Computed values

Compound & Symmetry & Theory & Remark & Result \\
\hline
Mn7Sb10O18Br8 & P-1 & r²SCAN+U+rVV10 & - & largest atomic magnetic moment 4.21 μ_B; μ_0M_s 0.00 T; energy gain of the FM state over the most stable alternative spin configuration -5 meV per magnetic atom \\
ZrIn$_{16}$Sc$_{15}$S$_{48}$ & P1 & HSE06+D3 & the magnetic order is undecided & largest atomic magnetic moment 0.41 μ_B; μ_0M_s 0.01 T \\